First-principles data

1. Ta2VB4 [Immm], (015) surface: DFT (PBEsol) workfunction 4.79 eV
2. Y3W(PO4)4 [#1]: r2SCAN meta-GGA (remark: the magnetic order is undecided) largest atomic magnetic moment 1.38 μB, magnetisation μ_0M 0.13 T, magnetic energy difference ΔE = E_other − E_FM (lowest-energy other order) -1 meV per magnetic atom
3. RbLuO2 [R-3m], gap: HSE06, wavelength: 589, thickness: 500: an independent-particle absorption spectrum (r²SCAN, shifted to HSE06's gap) computed energy of the absorption threshold above the fundamental gap 0.13 eV, RI at 589 nm 1.89, birefringence at 589 nm 0.061
4. Ho4OsTe [#62]: r²SCAN+rVV10 bulk elastic modulus 67 GPa